Simulation summary

L12 Fe3Ga (space group Pm-3m), Cr substituting for Ga, 1 in 8
functional: PET-OMat-S (machine-learned potential)
substitution energy E_sub: 1.0 eV